Calculated properties

| Compound | Space group | Case | Method | Remark | Result |
|---|---|---|---|---|---|
| Si3H8* dissociation into SiH3SiH2SiH2* and H* on the Si-terminated (112) surface of tetragonal WSi2 with 12.9 preadsorbed O atoms per nm² | - | lateral cell area: 1.24 nm² | harmonic transition-state theory on rev-vdW-DF2 | this method missed its lab check on clean surfaces' barriers; the surface itself rearranges; may include a further rebuilding of the surface | log10 kb (s⁻¹ per site, unit coverages) at 300 °C 0.4; log10 γ (reaction probability per gas-phase collision with the surface, no blocking by the layer, 300 °C) -9.2 |
| V_N near the SiO2/Al0.25Ga0.75N interface on the polar faces of Al0.25Ga0.75N | - | 5.9 Å into the Al0.25Ga0.75N from interface 2, the N face, (000-1), of Al0.25Ga0.75N against SiO2, at a site bonded to 2 Al + 2 Ga, Fermi level at the VBM of Al0.25Ga0.75N, against N2 molecules | r2SCAN meta-GGA | one site in one model; not checked against measurements | formation energy (q = +1) 2.46 eV; formation energy (q = 0) 5.08 eV; formation energy (q = -1) 8.01 eV |
| an extra Ir atom in amorphous Sc2O3 | - | charge +2, Fermi level at mid-gap, mean over cells' lowest sites | PBEsol on r2SCAN geometries | not checked against measurements; a learned potential made the glass | E_sol vs. bulk Ir 3.07 eV; solution energy relative to a free iridium atom -5.30 eV |
| 4H-carborundum | - | Co substituting for Si (Co_{Si}), 4H polytype, charge +1, on the Si site with 4 C at 1.89 to 1.90 Å, atom: C with 1 Co at 1.88 Å and 3 Si at 1.91 Å, 1.9 Å from the defect | r2SCAN meta-GGA | - | ground-state Bader charge of C -2.11 e; change in C Bader charge relative to the perfect crystal 0.62 e |
| GaAs (gallium monoarsenide) | F-43m, #216 | ordered alloy with Te substituting for 1 of 8 As atoms, neutral Ga8As7Te supercell, space group F-43m, uniaxial tension along [111], all other stress components relaxed | r2SCAN meta-GGA | - | shortest Ga–Te bond length at peak stress among bonds present in the unstrained crystal 2.7 Å; d_max(Ga–Te) at peak stress over pairs that are neighbors at zero strain 3.18 Å; shortest Ga–As bond length at peak stress among bonds present in the unstrained crystal 2.44 Å; d_max(Ga–As) at peak stress over pairs that are neighbors at zero strain 2.91 Å |
| layered hexagonal (held flat) ZnO with Li on 16.7% of the cation sites and Ga on 16.7% of the cation sites | - | stress-free, one quasi-random Zn32Li8Ga8O48 cell | r2SCAN+rVV10 | not checked against measurements | total energy difference with respect to the wurtzite phase 72.3 meV per formula unit |
| interstitial O atom in the vicinity of the a-Al2O3/a-InGa3Zn2O8 interface | - | 5.8 Å from interface 1 on the amorphous InGa3Zn2O8 side, 1 O neighbours at q = +2, 1 Ga, 2 In and 1 Zn neighbours at q = -2 | HSE06 hybrid DFT | one site in one model; the defect moves or rebonds away from this site; its depth differs with its charge; this method missed its lab check | effective U for charge state 0 1.09 eV; effective U for charge state -1 -1.20 eV |
| dissociation of adsorbed Ir(CH2CHCH2)3 into adsorbed Ir(CH2CHCH2)2(CH2CCH2) and H on CH3C-precovered Ir(111) (5.0 CH3C per nm²) | - | lateral cell area: 1.61 nm² | harmonic transition-state theory on optB88-vdW//rev-vdW-DF2 | the same calculation in rev-vdW-DF2 missed its lab check on clean surfaces' barriers; the barrier may be too low, as DFT didn't follow the whole path; any barrier to entering the layer is left out | log10 γ (reaction probability per gas-phase collision with the surface, no blocking by the layer, 300 °C) -0.7 |
| homogeneous gas-phase protolytic reaction between B(CH3)(OH)2 and H2O producing B(OH)3 and CH4 | - | - | transition-state theory with Eckart tunneling on ωB97M-V//ωB97X-D3(BJ) | this method missed its lab check on rates | log10 of the ratio of reaction rate to collision rate at 100 °C in the high-pressure limit -24.8; log10 of the ratio of reaction rate to collision rate at 200 °C in the high-pressure limit -20.6; log10 of the ratio of reaction rate to collision rate at 300 °C in the high-pressure limit -17.8; log10 of the ratio of reaction rate to collision rate at 400 °C in the high-pressure limit -15.7 |
| ZnO (P63mc) with V on 6.25% of the Zn sites (2.6×10²¹ cm⁻³) | - | periodic array of neutral dopants, at the undoped r2SCAN lattice, no spin-orbit coupling | HSE06 on r2SCAN geometries | not checked against measurements | calculated bandgap of the undoped material 2.514 eV |
| CCHCH2CHCCH2CH2CO adsorbate on Pt(111) | - | - | rev-vdW-DF2 | this method missed its lab check | formation energy E_f with respect to gaseous CH4, H2O and H2 6.96 eV |
| 6-layer MoS2 stacked AbA BcB CaC BcB CaC BcB from bottom to top | - | stacking listed bottom to top, anions in uppercase | rev-vdW-DF2 | not checked against measurements; this method probably binds layers somewhat too strongly | interlayer binding energy per interface 22.66 meV Å⁻² |
| reaction Si2H6* → SiH3SiH2* + H* on Ru/Si-terminated CsCl-type RuSi(110) with 2.1 trimethylenemethane (tmm) per nm² preadsorbed | - | 0.97 nm² cell, tmm: trimethylenemethane | harmonic transition-state theory on optB88-vdW//rev-vdW-DF2 | the same calculation in rev-vdW-DF2 missed its lab check on clean surfaces' barriers; an adsorbate has partly split; it may split as it lands | lg(k_fwd/s⁻¹) at 200 °C 8.1; lg(k_fwd/s⁻¹) at 300 °C 9.0; lg(k_fwd/s⁻¹) at 400 °C 9.7 |
| amorphous In-Ga-Zn oxide (In:Ga:Zn = 4:2:3) | - | O atom (bonded to 1 In, 1 Ga and 1 Zn; 3.92 Å from the defect) at an O vacancy holding two H (charge 0; as two H on metals; the missing O was bonded to 1 In, 1 Ga and 2 Zn; nearest metals Ga at 1.6 Å, Zn at 1.9 Å, In at 2.5 Å, Zn at 2.7 Å and Zn at 3.4 Å) | r2SCAN meta-GGA | not checked against measurements; a learned potential made the glass; with the core hole its sign may differ | O 1s BE shift (initial state only) vs. mean O BE of the defect-free film -0.18 eV; initial-state ΔBE(O 1s) vs. the same atom without the defect -0.09 eV |
| gaseous Se(tBu)2 | - | name: bis(tert-butyl)selenium | CCSD(T)//ωB97X-D3(BJ) | - | IE_v 7.87 eV |
| low quartz (silicon(IV) oxide) | - | Sn–S defect pair (Sn_{Si}–S_{O}), charge -1, spin 1/2, about C1 symmetry, nucleus: Si with 4 O at 1.57 to 1.63 Å, 3.37 Å from the atom with the most spin | HSE06 hybrid DFT | the isotropic part lacks core polarization | weakest principal silicon-29 hyperfine coupling -8.51 MHz; ²⁹Si hyperfine parameter A2 (principal values ordered by magnitude) -8.57 MHz; largest-magnitude principal component of A(²⁹Si) -10.0 MHz |